Relaxed structures from a DFT study of these cases:
- (1-ethyl-1,4-cyclohexadiene)(ethylbenzene)ruthenium adsorbed on dried amorphous SiO2, with strained, exposed Si and 1.4 free OH per nm²
- the reaction Ru(PhEt)(Et-chd) → Ru(PhEt)* + Et-chd (Ru(PhEt)(Et-chd) = (1-ethyl-1,4-cyclohexadiene)(ethylbenzene)ruthenium) on dried amorphous SiO2, with strained, exposed Si and 1.4 free OH per nm²
- the reaction O-H* + Ru(PhEt)(Et-chd) → O-Ru(PhEt)(Et-chd·H)* (Ru(PhEt)(Et-chd) = (1-ethyl-1,4-cyclohexadiene)(ethylbenzene)ruthenium) on dried amorphous SiO2, with strained, exposed Si and 1.4 free OH per nm²
- the reaction O-H* + Ru(PhEt)(Et-chd) → O-Ru(Et-chd)(PhEt·H)* (Ru(PhEt)(Et-chd) = (1-ethyl-1,4-cyclohexadiene)(ethylbenzene)ruthenium) on dried amorphous SiO2, with strained, exposed Si and 1.4 free OH per nm²

They can include metastable forms and reference structures, such as a clean host or a free molecule. Learned potentials proposed many of the starting structures, and made any amorphous part.

A slab (C16H30O58RuSi29), relaxed in r2SCAN+rVV10 with the first 34 atoms held:
134
Lattice="12.0481 0 0 -0.1842 12.0409 0 0 0 32.5" pbc="T T F"
H 6.495 8.504 6
H 1.397 2.37 6.221
H 5.891 4.253 6.189
H 11.44 11.547 6.236
O 0.269 11.59 6.618
O 0.771 2.226 6.933
O 8.161 3.645 7.092
H 10.634 4.226 7.212
Si 6.606 3.958 7.436
Si 6.571 8.685 7.449
Si 0.771 0.764 7.654
O 7.192 10.182 7.744
H 2.94 4.14 7.884
Si 9.444 3.98 8.027
O 5.941 2.668 8.148
O 7.549 7.546 8.092
O 5.076 8.57 8.086
O 2.237 0.405 8.21
O 6.488 5.182 8.481
O 9.145 0.083 8.704
O 11.695 0.874 8.784
O 9.067 5.368 8.81
O 3.884 10.753 8.875
O 9.703 2.679 8.951
Si 7.654 6.183 8.968
Si 7.948 10.878 9
Si 3.326 0.06 9.346
Si 10.2 1.178 9.301
Si 4.285 9.267 9.312
O 8.806 9.659 9.647
O 2.968 8.441 9.835
O 6.863 11.426 10.101
O 5.329 9.28 10.562
O 2.308 11.819 10.685
Si 3.061 4.286 9.361
O 3.136 5.879 9.525
O 4.478 1.136 9.642
Si 5.377 2.46 9.632
O 4.426 3.693 10.029
O 1.834 3.62 10.2
O 7.372 6.4 10.548
O 6.696 2.384 10.572
Si 2.867 7.032 10.598
O 10.39 1.062 10.876
O 1.4 6.76 11.238
Si 9.12 9.49 11.254
O 9.151 3.204 11.603
O 10.569 10.096 11.598
O 11.819 3.18 11.742
Si 1.386 3.321 11.739
O 4.086 7.119 11.673
Si 7.052 11.57 11.704
Si 7.722 2.484 11.788
O 9.003 7.969 11.777
Si 10.495 2.297 11.926
Si 7.708 7.008 12.011
Si 5.026 8.425 11.96
Si 1.995 0.283 12.15
O 7.978 10.315 12.076
O 8.147 0.882 12.167
O 2.062 1.922 12.236
O 0.274 11.897 12.427
O 6.44 7.891 12.518
O 5.743 11.866 12.609
O 1.769 4.621 12.668
Si 1.168 6.155 12.735
Si 11.275 10.751 12.912
O 4.258 9.378 13.004
O 6.978 3.084 13.054
O 8.018 5.895 13.14
O 10.367 1.611 13.349
O 11.701 6.068 13.313
O 2.765 11.619 13.251
O 1.867 7.325 13.646
O 0.138 9.577 13.561
O 10.055 11.308 13.868
Si 9.169 0.552 13.952
Si 3.531 10.408 14.021
Si 6.176 0.038 14.268
Si 1.106 8.574 14.401
O 7.58 11.659 14.384
Si 7.311 2.709 14.608
H 3.396 2.186 14.773
Si 8.195 5.687 14.758
O 6.091 1.589 14.862
O 8.641 1.838 14.891
Si 11.371 6.285 14.921
O 2.387 9.542 14.859
O 4.765 11.151 14.861
H 1.235 0.949 15.023
H 2.089 3.331 15.108
O 9.766 6.028 15.094
O 7.63 4.196 15.218
O -0.003 7.75 15.319
H 11.231 2.172 15.411
C 2.664 2.499 15.518
O 7.268 6.702 15.607
O 0.13 5.231 15.839
H 7.597 7.59 15.764
C 1.748 1.338 15.908
H 11.758 10.671 15.968
H 11.794 4.379 16.078
H 9.275 10.468 16.064
H 2.343 0.514 16.316
H 3.207 2.871 16.39
C 11.46 2.168 16.471
C 0.71 1.75 16.913
C 11.249 10.638 16.925
C 9.788 10.26 17.003
H 8.04 0.335 17.065
H 9.494 2.824 17.081
H 9.611 9.196 17.253
H 6.958 10.05 17.299
C 10.487 2.552 17.416
Ru 11.274 0.484 17.96
C 7.971 11.836 18.011
H 1.02 10.542 18.122
C -0.065 10.577 18.133
C 6.874 10.774 18.114
H 5.88 11.221 18.053
C 9.348 11.237 18.082
C 1.023 1.813 18.296
H 2.013 1.514 18.624
H 8.038 0.534 18.811
C 10.774 2.473 18.798
H 6.946 10.225 19.055
C 0.036 2.13 19.245
C 10.085 11.163 19.293
H 10.898 9.099 19.374
C 11.216 10.156 19.369
H 9.999 2.697 19.521
H 9.677 11.595 20.202
H 0.266 2.118 20.302
H 11.815 10.324 20.266

A slab (C16H30O58RuSi29), relaxed in r2SCAN+rVV10 with the first 34 atoms held:
134
Lattice="12.0481 0 0 -0.1842 12.0409 0 0 0 32.5" pbc="T T F"
H 6.495 8.504 6
H 1.397 2.37 6.221
H 5.891 4.253 6.189
H 11.44 11.547 6.236
O 0.269 11.59 6.618
O 0.771 2.226 6.933
O 8.161 3.645 7.092
H 10.634 4.226 7.212
Si 6.606 3.958 7.436
Si 6.571 8.685 7.449
Si 0.771 0.764 7.654
O 7.192 10.182 7.744
H 2.94 4.14 7.884
Si 9.444 3.98 8.027
O 5.941 2.668 8.148
O 7.549 7.546 8.092
O 5.076 8.57 8.086
O 2.237 0.405 8.21
O 6.488 5.182 8.481
O 9.145 0.083 8.704
O 11.695 0.874 8.784
O 9.067 5.368 8.81
O 3.884 10.753 8.875
O 9.703 2.679 8.951
Si 7.654 6.183 8.968
Si 7.948 10.878 9
Si 3.326 0.06 9.346
Si 10.2 1.178 9.301
Si 4.285 9.267 9.312
O 8.806 9.659 9.647
O 2.968 8.441 9.835
O 6.863 11.426 10.101
O 5.329 9.28 10.562
O 2.308 11.819 10.685
Si 3.061 4.288 9.356
O 3.148 5.88 9.519
O 4.48 1.133 9.64
Si 5.375 2.459 9.632
O 4.42 3.688 10.03
O 1.823 3.629 10.184
O 6.689 2.388 10.579
O 7.375 6.397 10.55
Si 2.87 7.031 10.592
O 10.384 1.061 10.876
O 1.398 6.756 11.216
Si 9.113 9.495 11.257
O 9.145 3.206 11.595
O 10.554 10.11 11.615
O 11.816 3.174 11.742
Si 1.383 3.318 11.722
O 4.084 7.119 11.673
Si 7.042 11.572 11.705
Si 7.718 2.486 11.794
O 9.001 7.973 11.777
Si 10.487 2.297 11.923
Si 7.712 7.005 12.013
Si 5.026 8.424 11.961
Si 1.991 0.285 12.15
O 7.965 10.315 12.078
O 8.141 0.881 12.168
O 2.07 1.924 12.21
O 0.264 11.908 12.414
O 6.438 7.883 12.521
O 5.733 11.876 12.607
O 1.764 4.62 12.651
Si 1.158 6.154 12.711
Si 11.271 10.766 12.922
O 4.261 9.379 13.005
O 6.987 3.082 13.068
O 8.038 5.899 13.146
O 2.755 11.61 13.249
O 10.345 1.615 13.346
O 11.688 6.075 13.281
O 1.859 7.32 13.624
O 0.144 9.599 13.567
O 10.061 11.319 13.903
Si 9.152 0.553 13.953
Si 3.527 10.408 14.022
Si 6.165 0.045 14.268
Si 1.106 8.572 14.381
O 7.567 11.659 14.383
Si 7.315 2.705 14.625
H 1.265 3.169 14.622
H 11.976 1.082 14.845
Si 8.215 5.674 14.762
O 6.083 1.593 14.87
O 8.638 1.828 14.912
Si 11.389 6.272 14.899
O 2.393 9.52 14.853
O 4.763 11.147 14.86
H 4.099 3.739 14.974
O 9.792 5.995 15.103
O 7.636 4.194 15.227
C 1.568 2.408 15.329
O -0.015 7.759 15.295
C 0.817 1.203 15.445
O 7.283 6.688 15.612
H 7.52 7.616 15.634
H 2.844 4.702 15.718
O 0.236 5.264 15.77
C 3.533 3.874 15.906
C 2.718 2.625 16.112
H 0.034 4.363 16.075
C 1.255 0.165 16.305
H 0.508 11.283 16.374
H 10.185 0.647 16.611
H 5.009 5.167 16.806
H 10.352 3.184 16.89
C 4.489 4.235 17.032
C 2.356 0.39 17.143
C 3.044 1.639 17.082
H 5.251 3.466 17.181
Ru 0.892 2.081 17.45
C 10.165 0.567 17.703
C 10.991 2.979 17.748
H 7.925 11.888 17.745
H 3.867 1.811 17.762
H 8.274 1.6 17.922
H 2.488 11.676 17.851
H 3.954 4.36 17.976
H 10.408 11.631 17.955
H 11.527 5.043 18.135
C 8.717 0.638 18.189
C 11.014 1.661 18.289
C 11.437 4.098 18.669
C 0.755 3.555 19.037
H 1.595 4.23 19.163
H 8.662 0.537 19.276
H 10.772 4.267 19.532
C 0.776 2.255 19.592
C 11.49 1.552 19.729
H 11.635 0.502 19.993
H 1.639 1.9 20.145
H 10.809 1.992 20.478

A slab (C16H30O58RuSi29), relaxed in r2SCAN+rVV10 with the first 34 atoms held:
134
Lattice="12.0481 0 0 -0.1842 12.0409 0 0 0 32.5" pbc="T T F"
H 6.495 8.504 6
H 1.397 2.37 6.221
H 5.891 4.253 6.189
H 11.44 11.547 6.236
O 0.269 11.59 6.618
O 0.771 2.226 6.933
O 8.161 3.645 7.092
H 10.634 4.226 7.212
Si 6.606 3.958 7.436
Si 6.571 8.685 7.449
Si 0.771 0.764 7.654
O 7.192 10.182 7.744
H 2.94 4.14 7.884
Si 9.444 3.98 8.027
O 5.941 2.668 8.148
O 7.549 7.546 8.092
O 5.076 8.57 8.086
O 2.237 0.405 8.21
O 6.488 5.182 8.481
O 9.145 0.083 8.704
O 11.695 0.874 8.784
O 9.067 5.368 8.81
O 3.884 10.753 8.875
O 9.703 2.679 8.951
Si 7.654 6.183 8.968
Si 7.948 10.878 9
Si 3.326 0.06 9.346
Si 10.2 1.178 9.301
Si 4.285 9.267 9.312
O 8.806 9.659 9.647
O 2.968 8.441 9.835
O 6.863 11.426 10.101
O 5.329 9.28 10.562
O 2.308 11.819 10.685
Si 2.978 4.293 9.354
O 3.063 5.886 9.523
Si 5.338 2.505 9.632
O 4.484 1.142 9.65
O 4.335 3.699 10.006
O 1.743 3.635 10.196
O 6.598 2.635 10.634
O 7.4 6.4 10.556
Si 2.856 7.041 10.604
O 10.459 1.08 10.87
O 1.399 6.803 11.276
Si 9.11 9.528 11.278
O 9.168 3.248 11.541
O 4.092 7.119 11.666
O 10.525 10.169 11.725
Si 7.067 11.622 11.681
Si 7.732 2.52 11.752
Si 1.376 3.321 11.757
O 9.013 7.998 11.787
O 8.111 0.94 11.877
Si 10.46 2.305 11.917
O 11.815 3.163 11.878
Si 7.744 7.006 12.019
Si 5.047 8.417 11.953
O 7.953 10.339 12.085
Si 2.028 0.293 12.163
O 2.099 1.933 12.217
O 6.446 7.851 12.526
O 0.308 11.918 12.484
O 5.785 11.92 12.637
O 1.802 4.631 12.658
Si 1.209 6.163 12.76
O 4.309 9.38 13.012
Si 11.336 10.768 13.007
O 7.192 2.994 13.173
O 8.083 5.893 13.153
O 10.214 1.604 13.331
O 2.823 11.632 13.253
O 11.752 6.082 13.361
O 0.224 9.567 13.56
O 1.938 7.307 13.685
Si 3.601 10.429 14.024
O 10.243 11.337 14.13
Si 9.318 0.529 14.206
Si 6.252 0.072 14.271
O 7.686 11.716 14.32
Si 1.189 8.578 14.416
Si 7.5 2.658 14.731
H 0.11 1.871 14.821
Si 8.299 5.689 14.769
H 2.989 2.182 14.903
O 2.468 9.548 14.871
O 4.86 11.153 14.858
O 6.231 1.577 14.967
H 1.927 3.59 15.019
Si 11.452 6.309 14.969
O 9.851 6.034 15.145
O 8.792 1.764 15.21
O 7.798 4.179 15.274
O 0.072 7.787 15.354
C 0.914 1.748 15.54
C 2.151 2.624 15.469
H 6.494 6.796 15.49
O 7.445 6.781 15.604
O 0.249 5.303 15.9
H 0.032 4.38 16.109
H 0.159 11.769 16.148
H 3.223 0.099 16.193
C 1.051 0.543 16.277
C 2.403 0.285 16.905
C 2.414 2.767 16.951
H 9.92 3.693 17.07
H 9.664 1.239 17.323
H 2.773 3.71 17.355
Ru 0.466 2.098 17.637
H 2.173 11.47 17.584
C 2.561 1.571 17.696
C 10.504 3.169 17.819
C 10.353 1.766 17.968
H 5.246 2.03 18.111
H 4.94 0.299 18.222
H 10.458 11.144 18.214
H 11.607 4.913 18.476
C 11.44 3.853 18.612
C 4.807 1.252 18.739
C 11.039 1.042 18.99
C 3.323 1.535 18.989
C 10.576 11.623 19.191
H 3.211 2.489 19.514
H 8.444 11.845 19.547
H 2.912 0.758 19.644
C 0.157 3.123 19.562
H 5.368 1.209 19.675
H 11.437 11.153 19.672
C 11.952 1.744 19.796
C 9.315 11.396 20.028
H 0.915 3.632 20.143
H 9.12 10.33 20.156
H 0.471 1.214 20.553
H 9.418 11.847 21.017

A slab (C16H30O58RuSi29), relaxed in r2SCAN+rVV10 with the first 34 atoms held:
134
Lattice="12.0481 0 0 -0.1842 12.0409 0 0 0 32.5" pbc="T T F"
H 6.495 8.504 6
H 1.397 2.37 6.221
H 5.891 4.253 6.189
H 11.44 11.547 6.236
O 0.269 11.59 6.618
O 0.771 2.226 6.933
O 8.161 3.645 7.092
H 10.634 4.226 7.212
Si 6.606 3.958 7.436
Si 6.571 8.685 7.449
Si 0.771 0.764 7.654
O 7.192 10.182 7.744
H 2.94 4.14 7.884
Si 9.444 3.98 8.027
O 5.941 2.668 8.148
O 7.549 7.546 8.092
O 5.076 8.57 8.086
O 2.237 0.405 8.21
O 6.488 5.182 8.481
O 9.145 0.083 8.704
O 11.695 0.874 8.784
O 9.067 5.368 8.81
O 3.884 10.753 8.875
O 9.703 2.679 8.951
Si 7.654 6.183 8.968
Si 7.948 10.878 9
Si 3.326 0.06 9.346
Si 10.2 1.178 9.301
Si 4.285 9.267 9.312
O 8.806 9.659 9.647
O 2.968 8.441 9.835
O 6.863 11.426 10.101
O 5.329 9.28 10.562
O 2.308 11.819 10.685
Si 2.97 4.276 9.362
O 3.068 5.871 9.525
Si 5.347 2.504 9.631
O 4.49 1.137 9.657
O 4.326 3.682 10.015
O 1.733 3.62 10.214
O 7.384 6.42 10.547
O 6.646 2.677 10.57
Si 2.872 7.035 10.596
O 10.423 1.051 10.881
O 1.419 6.788 11.274
Si 9.156 9.533 11.254
O 10.628 10.087 11.597
O 9.2 3.218 11.675
O 4.107 7.119 11.66
Si 7.116 11.635 11.683
Si 7.715 2.56 11.754
Si 1.357 3.277 11.771
O 9.024 8.008 11.776
O 8.065 0.991 11.893
O 11.813 3.063 11.935
Si 5.052 8.423 11.949
Si 10.446 2.195 12.027
Si 7.744 7.039 11.994
O 8.05 10.387 12.083
Si 2.037 0.273 12.164
O 2.117 1.911 12.246
O 6.456 7.884 12.53
O 0.326 11.878 12.479
O 1.77 4.593 12.679
Si 1.215 6.134 12.743
O 5.827 11.839 12.656
Si 11.344 10.693 12.93
O 4.31 9.367 13.022
O 7.033 3.118 13.086
O 8.076 5.925 13.121
O 11.734 6.105 13.303
O 2.829 11.624 13.27
O 10.293 1.478 13.444
O 0.286 9.5 13.468
O 1.967 7.242 13.696
Si 3.628 10.43 14.03
O 10.221 11.153 14.009
Si 6.291 0.076 14.271
H 0.208 1.306 14.45
Si 1.228 8.546 14.368
O 7.711 11.757 14.436
Si 9.473 0.493 14.564
Si 7.385 2.761 14.628
Si 8.249 5.751 14.731
O 6.16 1.617 14.887
Si 11.418 6.327 14.896
O 2.484 9.527 14.87
O 4.869 11.163 14.879
O 8.691 1.974 15.1
O 9.821 6.063 15.117
O 7.633 4.297 15.222
H 6.536 7.046 15.318
O 0.089 7.769 15.323
C 0.447 1.339 15.506
O 7.46 6.92 15.545
H 1.444 1.791 15.623
H 0.27 11.112 15.574
H 10.721 2.729 15.792
H 11.91 4.341 15.799
O 0.175 5.251 15.818
H 8.132 10.284 16.12
C 0.163 12.02 16.15
C 11.418 2.059 16.287
H 10.301 8.853 16.361
H 7.387 0.485 16.743
C 8.497 10.798 16.998
Ru 10.42 0.246 17.144
C 8.141 0.018 17.358
H 9.106 8.154 17.41
C 9.978 8.817 17.404
C 0.311 12.008 17.54
C 11.543 2.071 17.688
C 9.498 10.189 17.784
H 11.342 7.234 17.918
H 1.654 1.771 18.031
H 10.06 3.574 17.986
H 0.29 4.693 18.121
H 0.527 11.085 18.062
C 0.683 1.295 18.238
H -0.056 8.83 18.229
C 11.079 8.231 18.27
C 8.635 0.712 18.467
C 10.885 3.12 18.544
H 8.258 1.698 18.703
C 9.94 10.877 18.947
C 11.889 4.194 18.979
C 9.628 0.103 19.279
H 0.593 1.183 19.322
H 10.771 8.142 19.315
H 10.457 2.674 19.446
H 0.642 3.758 19.579
H 11.391 4.95 19.589
H 10.716 10.436 19.558
H 10.02 0.623 20.144

A slab (C16H30O58RuSi29), relaxed in r2SCAN+rVV10 with the first 34 atoms held:
134
Lattice="12.0481 0 0 -0.1842 12.0409 0 0 0 32.5" pbc="T T F"
H 6.495 8.504 6
H 1.397 2.37 6.221
H 5.891 4.253 6.189
H 11.44 11.547 6.236
O 0.269 11.59 6.618
O 0.771 2.226 6.933
O 8.161 3.645 7.092
H 10.634 4.226 7.212
Si 6.606 3.958 7.436
Si 6.571 8.685 7.449
Si 0.771 0.764 7.654
O 7.192 10.182 7.744
H 2.94 4.14 7.884
Si 9.444 3.98 8.027
O 5.941 2.668 8.148
O 7.549 7.546 8.092
O 5.076 8.57 8.086
O 2.237 0.405 8.21
O 6.488 5.182 8.481
O 9.145 0.083 8.704
O 11.695 0.874 8.784
O 9.067 5.368 8.81
O 3.884 10.753 8.875
O 9.703 2.679 8.951
Si 7.654 6.183 8.968
Si 7.948 10.878 9
Si 3.326 0.06 9.346
Si 10.2 1.178 9.301
Si 4.285 9.267 9.312
O 8.806 9.659 9.647
O 2.968 8.441 9.835
O 6.863 11.426 10.101
O 5.329 9.28 10.562
O 2.308 11.819 10.685
Si 2.964 4.282 9.361
O 3.057 5.876 9.532
Si 5.343 2.508 9.631
O 4.488 1.14 9.657
O 4.32 3.686 10.011
O 1.727 3.631 10.215
O 7.385 6.422 10.547
O 6.628 2.688 10.588
Si 2.868 7.04 10.605
O 10.433 1.057 10.881
O 1.418 6.802 11.293
Si 9.161 9.531 11.251
O 9.193 3.231 11.64
O 10.642 10.079 11.574
O 4.104 7.122 11.666
Si 7.121 11.635 11.683
Si 7.717 2.56 11.753
Si 1.356 3.291 11.772
O 9.024 8.008 11.78
O 8.074 0.991 11.872
O 11.811 3.079 11.932
Si 10.44 2.218 12.008
Si 7.744 7.037 11.997
Si 5.051 8.427 11.951
O 8.059 10.388 12.081
Si 2.043 0.285 12.161
O 2.119 1.924 12.24
O 6.456 7.886 12.53
O 0.331 11.895 12.471
O 1.765 4.604 12.686
O 5.839 11.843 12.664
Si 1.21 6.146 12.761
Si 11.352 10.703 12.903
O 4.306 9.371 13.023
O 7.072 3.093 13.111
O 8.072 5.919 13.122
O 11.731 6.119 13.325
O 2.834 11.635 13.267
O 10.259 1.524 13.434
O 0.287 9.515 13.463
O 1.956 7.254 13.722
O 10.211 11.177 13.947
Si 3.629 10.439 14.031
Si 6.299 0.078 14.283
H 0.173 1.746 14.36
Si 1.217 8.565 14.379
O 7.721 11.762 14.436
Si 9.487 0.504 14.539
Si 7.404 2.74 14.659
Si 8.244 5.747 14.736
O 6.163 1.613 14.904
Si 11.407 6.349 14.918
O 2.476 9.548 14.875
O 4.871 11.164 14.881
O 9.81 6.081 15.123
O 8.693 1.935 15.163
O 7.66 4.281 15.234
H 6.514 7.033 15.296
O 0.064 7.804 15.34
H 0.707 11.557 15.259
C 0.453 1.735 15.406
H 1.359 2.349 15.532
O 7.434 6.908 15.537
H 8.551 10.182 15.71
O 0.165 5.284 15.848
C 0.628 0.331 15.92
H 10.529 2.753 15.886
H 11.879 4.381 15.862
C 11.352 2.171 16.288
H 10.654 9.162 16.574
C 8.978 10.529 16.638
H 7.683 0.051 16.954
Ru 10.739 0.124 17.004
C 10.147 9.934 17.139
C 0.847 0.231 17.299
C 8.365 11.59 17.361
C 11.533 2.078 17.678
H 1.08 11.365 17.721
H 1.677 2.175 17.912
C 0.825 1.506 18.113
H 9.763 3.158 18.16
H 11.679 4.812 18.182
C 10.661 10.362 18.384
C 10.718 2.907 18.632
C 8.906 12.022 18.58
H 11.564 9.9 18.767
C 11.458 4.183 19.044
H 8.63 0.808 19.107
C 10.051 11.388 19.135
H 0.82 1.29 19.183
H 10.491 2.335 19.535
H 0.356 3.944 19.535
H 10.855 4.762 19.745
H 11.636 11.584 20.545
C 10.551 11.717 20.51
H 10.533 0.723 20.745
H 10.099 9.769 21.361
C 9.889 10.822 21.561
H 8.806 10.951 21.553
H 10.256 11.06 22.56

A slab (C16H30O58RuSi29), relaxed in r2SCAN+rVV10 with the first 34 atoms held:
134
Lattice="12.0481 0 0 -0.1842 12.0409 0 0 0 32.5" pbc="T T F"
H 6.495 8.504 6
H 1.397 2.37 6.221
H 5.891 4.253 6.189
H 11.44 11.547 6.236
O 0.269 11.59 6.618
O 0.771 2.226 6.933
O 8.161 3.645 7.092
H 10.634 4.226 7.212
Si 6.606 3.958 7.436
Si 6.571 8.685 7.449
Si 0.771 0.764 7.654
O 7.192 10.182 7.744
H 2.94 4.14 7.884
Si 9.444 3.98 8.027
O 5.941 2.668 8.148
O 7.549 7.546 8.092
O 5.076 8.57 8.086
O 2.237 0.405 8.21
O 6.488 5.182 8.481
O 9.145 0.083 8.704
O 11.695 0.874 8.784
O 9.067 5.368 8.81
O 3.884 10.753 8.875
O 9.703 2.679 8.951
Si 7.654 6.183 8.968
Si 7.948 10.878 9
Si 3.326 0.06 9.346
Si 10.2 1.178 9.301
Si 4.285 9.267 9.312
O 8.806 9.659 9.647
O 2.968 8.441 9.835
O 6.863 11.426 10.101
O 5.329 9.28 10.562
O 2.308 11.819 10.685
Si 3.053 4.294 9.357
O 3.146 5.886 9.519
O 4.48 1.134 9.64
Si 5.37 2.464 9.632
O 4.411 3.69 10.027
O 1.814 3.648 10.194
O 6.676 2.408 10.59
O 7.38 6.4 10.551
Si 2.871 7.033 10.598
O 10.393 1.06 10.874
O 1.406 6.752 11.237
Si 9.119 9.5 11.258
O 9.149 3.209 11.573
O 10.557 10.124 11.615
Si 1.384 3.325 11.733
O 4.088 7.122 11.676
Si 7.046 11.575 11.703
Si 7.725 2.486 11.789
O 11.817 3.176 11.754
O 9.009 7.978 11.778
Si 10.485 2.3 11.916
Si 7.72 7.008 12.013
Si 5.032 8.426 11.962
Si 1.996 0.294 12.148
O 8.139 0.883 12.149
O 7.967 10.316 12.077
O 2.084 1.932 12.202
O 0.267 11.932 12.426
O 6.444 7.884 12.521
O 5.736 11.878 12.606
O 1.767 4.617 12.677
Si 1.169 6.154 12.736
Si 11.281 10.78 12.921
O 4.269 9.382 13.009
O 7.029 3.074 13.086
O 8.048 5.903 13.147
O 2.762 11.617 13.244
O 10.322 1.625 13.34
O 11.701 6.073 13.311
O 0.164 9.61 13.545
O 1.866 7.328 13.643
O 10.069 11.317 13.907
Si 9.168 0.549 13.965
Si 3.534 10.417 14.02
Si 6.176 0.047 14.262
Si 1.113 8.591 14.383
O 7.577 11.657 14.371
Si 7.351 2.698 14.643
H 0.091 2.92 14.695
H 2.594 3.089 14.827
Si 8.223 5.679 14.765
O 6.106 1.592 14.877
Si 11.391 6.303 14.923
O 2.399 9.539 14.858
O 4.772 11.156 14.859
O 8.66 1.801 14.964
O 9.794 6.019 15.112
O 7.671 4.189 15.237
C 0.665 2.227 15.299
C 2.068 2.29 15.335
O -0.024 7.801 15.296
O 7.274 6.68 15.61
H 7.474 7.617 15.597
O 0.24 5.34 15.836
C -0.015 1.2 16.021
H 10.952 1.208 16.039
C 2.779 1.358 16.127
H 0.111 4.428 16.14
H 3.854 1.445 16.217
C 0.694 0.176 16.702
H 9.816 11.252 16.655
C 2.1 0.283 16.774
H 2.912 5.16 16.783
H -0.023 10.164 16.773
H 4.101 3.968 17.3
H 2.483 11.587 17.331
C 11.859 11.066 17.377
Ru 1.288 2.258 17.467
C 10.363 11.237 17.599
C 3.352 4.68 17.664
H 4.807 6.267 17.973
H 10.328 0.12 18.136
H 0.818 5.503 18.161
H 9.973 10.404 18.184
H 11.063 3.767 18.309
H 0.312 10.878 18.331
C 2.281 3.941 18.416
C 4.031 5.742 18.532
C 0.021 3.554 18.659
C 1.021 4.677 18.841
H 3.306 6.481 18.88
H 3.543 2.314 19.116
C 2.549 2.753 19.14
C 0.296 2.354 19.366
H 4.491 5.288 19.412
H 11.559 1.629 19.553
H 1.061 5.084 19.865
C 1.557 2.338 20.207
H 1.772 1.326 20.554
H 1.529 2.995 21.093

A slab (H8O58Si29), relaxed in r2SCAN+rVV10 with the first 34 atoms held:
95
Lattice="12.0481 0 0 -0.1842 12.0409 0 0 0 32.5" pbc="T T F"
H 6.495 8.504 6
H 1.397 2.37 6.221
H 5.891 4.253 6.189
H 11.44 11.547 6.236
O 0.269 11.59 6.618
O 0.771 2.226 6.933
O 8.161 3.645 7.092
H 10.634 4.226 7.212
Si 6.606 3.958 7.436
Si 6.571 8.685 7.449
Si 0.771 0.764 7.654
O 7.192 10.182 7.744
H 2.94 4.14 7.884
Si 9.444 3.98 8.027
O 5.941 2.668 8.148
O 7.549 7.546 8.092
O 5.076 8.57 8.086
O 2.237 0.405 8.21
O 6.488 5.182 8.481
O 9.145 0.083 8.704
O 11.695 0.874 8.784
O 9.067 5.368 8.81
O 3.884 10.753 8.875
O 9.703 2.679 8.951
Si 7.654 6.183 8.968
Si 7.948 10.878 9
Si 3.326 0.06 9.346
Si 10.2 1.178 9.301
Si 4.285 9.267 9.312
O 8.806 9.659 9.647
O 2.968 8.441 9.835
O 6.863 11.426 10.101
O 5.329 9.28 10.562
O 2.308 11.819 10.685
Si 3.057 4.286 9.359
O 3.137 5.879 9.518
O 4.478 1.136 9.641
Si 5.375 2.462 9.633
O 4.422 3.693 10.027
O 1.83 3.623 10.201
O 7.365 6.403 10.545
O 6.686 2.398 10.583
Si 2.868 7.03 10.593
O 10.393 1.057 10.875
O 1.4 6.757 11.228
Si 9.115 9.493 11.258
O 9.152 3.202 11.59
O 10.555 10.104 11.626
O 11.815 3.173 11.745
Si 1.382 3.317 11.739
O 4.087 7.117 11.669
Si 7.048 11.573 11.704
Si 7.725 2.482 11.791
O 8.999 7.969 11.776
Si 10.49 2.291 11.925
Si 7.704 7.007 12.006
Si 5.025 8.423 11.957
O 7.967 10.313 12.077
Si 1.992 0.281 12.152
O 8.145 0.88 12.154
O 2.061 1.92 12.235
O 0.272 11.894 12.435
O 6.438 7.89 12.521
O 5.738 11.873 12.606
O 1.756 4.62 12.669
Si 1.162 6.155 12.723
Si 11.273 10.755 12.936
O 4.256 9.378 12.999
O 7.013 3.071 13.078
O 8.011 5.886 13.127
O 11.689 6.09 13.292
O 2.758 11.616 13.257
O 10.35 1.611 13.35
O 1.868 7.32 13.635
O 0.135 9.577 13.582
O 10.071 11.312 13.921
Si 9.172 0.549 13.97
Si 3.535 10.408 14.02
Si 6.176 0.043 14.265
Si 1.116 8.569 14.396
O 7.579 11.657 14.374
Si 7.339 2.696 14.634
Si 8.179 5.687 14.746
O 6.103 1.587 14.872
O 8.659 1.813 14.945
Si 11.35 6.302 14.897
O 2.396 9.532 14.857
O 4.772 11.146 14.855
O 9.744 6.074 15.073
O 7.66 4.19 15.226
O 0.013 7.741 15.324
O 7.217 6.677 15.584
H 7.418 7.614 15.592
O 0.07 5.205 15.809
H 11.704 4.347 15.917
